Computed values

- Ga1 In1 S1 Se2 Te1 Zn1 [P1, no. 1]: r²SCAN+D3(BJ) (remark: doubtful: it includes the strain energy of another functional's geometry) ΔE_mix vs. P1 ZnInGaSe3Te and P1 ZnInGaS3Te 1.781 meV atom⁻¹